Simulation summary

Task: estimate the DFT (PBEsol) result for a (100)-oriented surface of Au2CuSn3 (C2/m, No. 12) (slab thickness = 13.0 Å).
Answer: density of states within about 0.2 eV of the Fermi energy 0.387 states/eV per atom

Q: What does DFT (PBEsol) give for a (010)-oriented surface of Gd2Si2O7 (gadolinium disilicate) (P21/c, No. 14) (slab thickness = 16.5 Å)?
A: The net magnetization is 1.3 μB/atom.

Task: estimate the DFT (PBEsol) result for RhSc2Zn (Fm-3m, No. 225).
Answer: calculated band gap Eg 0.0 eV

Q: What does HSE06 hybrid DFT give for GaNi2Y2 (Immm, No. 71) (remark: doubtful: it includes the strain energy of another functional's geometry)?
A: The E_f is -0.6 eV/atom.

Task: estimate the DFT (PBEsol) result for neutral antisite Nb on the Si sublattice in C2Nb4SiSn (P-6m2, No. 187) (cell size N_atoms = 32).
Answer: density of states within about 0.4 eV of the Fermi energy 0.510 states/eV per atom

Task: estimate the SevenNet-l3i5 (machine-learned potential) result for Br4Cl2CsInPb (C2, No. 5).
Answer: shear modulus (VRH average) 3.74 GPa, Young's modulus (Voigt–Reuss–Hill average) 9.84 GPa, frequency of the highest optical mode at Γ in the computed cell 200.6 cm-1, ΔE_mix vs. P312 CsPbInCl6 and P312 CsPbInBr6 1.101 meV atom⁻¹, ν_VRH 0.315 and speed of sound (longitudinal, polycrystalline) 1.943 km s⁻¹

When undoped SnS2 (CdI2 type, P-3m1) is measured, the band gap is 2.21 eV (single crystal, 300 K, indirect, allowed transitions, optical absorption).
Task: estimate the HSE06 hybrid DFT result for Re substituting for Sn in SnS2 (I41/amd) (1 in 8).
Answer: calculated largest energy gap near the Fermi level 1.163 eV, calculated electronic gap between occupied and empty levels 1.163 eV, total magnetic moment per cell 3 μB and highest spin moment of any atom 1.958 μB

Task: estimate the PBEsol+DMFT result for ordered PdSe0.25S1.75 (P3m1, No. 156).
Answer: largest local d moment surviving at long times in the paramagnet 0.046 μB, instantaneous d-shell moment (maximum over sites) 1.005 μB and quasiparticle mass enhancement factor m*/mb 1.041

Task: estimate the DFT (PBEsol) result for a (010)-oriented surface of Pb3S4Sn (P21/m, No. 11) (slab thickness = 6.2 Å).
Answer: IP 4.3 eV

Q: What does DFT (PBEsol) give for IrPtRu4W2 (Amm2, No. 38)?
A: The speed of sound (longitudinal, polycrystalline) is 6.054 km s⁻¹, the transverse sound velocity vt of the polycrystalline aggregate is 3.487 km s⁻¹ and the Debye temperature derived from elastic moduli is 477.6 K.

Task: estimate the BEEF-vdW result for Ni replacing Co (site 3 of 3) in Co5Fe9Mn2 (P4/mmm, No. 123) (sublattice concentration 1/10).
Answer: density of states within about 0.4 eV of the Fermi energy 0.868 states/eV per atom, spin polarization near the Fermi level -1.08 %, total magnetic moment per cell 68.11 μB and highest spin moment of any atom 2.550 μB

Task: estimate the DFT (PBEsol) result for B2 PtAl (Pm-3m).
Answer: bulk modulus B0 202 GPa

Task: estimate the HSE06 hybrid DFT result for a neutral Ga vacancy (13-fold site) in BaRhPd2Ga4 (R-3m) (32-atom cell).
Answer: density of states within about 0.4 eV of the Fermi energy 0.356 states/eV per atom

Task: estimate the DFT-LDA result for MoN4Sc3 (P2/c, No. 13).
Answer: density of states within about 0.4 eV of the Fermi energy 0.202 states/eV per atom

Q: What does r2SCAN meta-GGA give for a neutral Te vacancy (next to 1 La and 5 Y) in LaY3Te4 (Cmmm) (48-atom cell)?
A: The mean radial displacement of the defect's first coordination shell (positive outward) is -0.381 Å and the largest displacement magnitude among host-lattice atoms is 1.200 Å.

Q: What does DFT (PBEsol) give for a (100)-oriented surface of Ag2MgS4Ti (I-4, No. 82) (slab thickness = 8.5 Å)?
A: The EA is 4.9 eV.